We ran r2SCAN on Ba2Ca3Al3Ge4 [P-62m] and found that its width of hyperbolic range is 0.17 eV and its mean interband ε2 from 800 to 2500 nm is 6.7.

When C12H11Cl2N5O2 [P-1] is calculated with r2SCAN, the r2SCAN gap without the coupling is 3.04 eV.

When Rb3La3PaSe8 [R-3m] is calculated with r2SCAN+rVV10, the field gradient Vzz (Rb) is -3.88 ×10²¹ V/m², the field gradient's asymmetry (Rb) is 0.19, the quadrupole coupling size (Rb) is 12.5 MHz, the highest NQR line (Rb) is 6.29 MHz, the field gradient Vzz (La) is 5.73 ×10²¹ V/m² and the field gradient's asymmetry (La) is 0.23.

We ran r2SCAN on MnCuGa [P-62m] and found that its field gradient Vzz (Mn) is -2.21 ×10²¹ V/m², its field gradient's asymmetry (Mn) is 0.28, its quadrupole coupling size (Mn) is 17.7 MHz, its highest NQR line (Mn) is 5.22 MHz, its field gradient Vzz (Ga) is 6.07 ×10²¹ V/m² and its field gradient's asymmetry (Ga) is 0.07.

We ran r2SCAN+rVV10 on Cs2MgCrS4 [Fddd] and found that its distance to the next valence band of its spin is 0.00 eV.

We ran r2SCAN on EuSn [Cmcm] and found that its interband ε2 (3 eV) is 14 and its interband ε2 (5 eV) is 7.0.

When Ca4RhPd3 [P4/mmm] is calculated with r2SCAN, the interband ε2 (3 eV) is 4.8 and the interband ε2 (5 eV) is 3.1.

When NdMg5Ni [Cmcm] is calculated with r2SCAN, the shear modulus is 25.2 GPa, the Young's modulus is 64.5 GPa, the Poisson ratio is 0.28, the density is 3.52 g/cm³, the hydrostatic bulk modulus is 48.3 GPa and the universal anisotropy index is 1.7.